DFT results

formula	case	functional	remark	¹⁷O C_Q [MHz]
InGaZnO4 in a low-density amorphous state at 5.53 g/cm³	O atom (bonded to 1 Ga and 2 Zn; 3.66 Å from the defect) at an O vacancy (charge +2; the missing O was bonded to 1 In and 2 Ga; nearest metals In at 2.1 Å, Ga at 2.6 Å, Ga at 2.6 Å, In at 3.3 Å and Zn at 3.4 Å)	LAK on r²SCAN geometries	such values missed their lab check; a learned potential made the glass	3.86